DFT results

monoclinic Pb4SSe2Te (No. 10), (001) plane strained biaxially by +0.8% by DFT-r2SCAN → cell parameter a 7.682 Å, unit-cell edge length b 4.437 Å, unit-cell edge length c 7.574 Å, crystal density 7.837 g/cc, mean nearest-neighbour (NN) spacing 3.085 Å, distance from sulfur to the closest atom in its first coordination shell 3.066 Å
TaNb2Cr2Mo (Cmmm), -2.4% biaxial strain in the (010) plane by DFT-r2SCAN → cell parameter a 3.094 Å, unit-cell edge length b 4.670 Å, unit-cell edge length c 12.49 Å, crystal density 10.43 g/cc, mean nearest-neighbour (NN) spacing 2.560 Å, distance from tantalum to the closest atom in its first coordination shell 2.546 Å
tetragonal FeSn2 (No. 123) by DFT-r2SCAN → cell parameter a 3.182 Å, unit-cell edge length c 6.145 Å, crystal density 7.825 g/cc, mean nearest-neighbour (NN) spacing 2.766 Å, average distance from Sn to its 5 nearest neighbors 2.799 Å
tetragonal BeS (No. 136) by DFT-r2SCAN → cell parameter a 5.912 Å, unit-cell edge length c 3.463 Å, crystal density 2.254 g/cc, mean nearest-neighbour (NN) spacing 2.088 Å, distance from sulfur to the closest atom in its first coordination shell 2.088 Å, longest S bond length in the first coordination shell 2.135 Å; vs measured: BeS (ZnS type, F-43m): density 2.36 g/cm³